Simulation summary

compound; system; functional; remark; Bader charge of O with the core hole (hole charge included) [e]
α-cristobalite SiO2(101) surface with 4.9 single silanol groups per nm²; "surface O atom (bonded to Si, and to Fe of the adsorbate; 0.3 Å below the adsorbate-free surface's top heavy atom) beside the adsorbed product of the step O-Fe(C5H5)* + H2O → O-Fe(OH)* + CpH (earlier: FeCp2 binds at O-H and loses Cp as CpH), θ = 0.61 nm⁻²"; r2SCAN on r2SCAN+rVV10 geometries; "the product may have lower forms; less sure, as electrons probably drifted into a level that the hole pulls down"; -0.84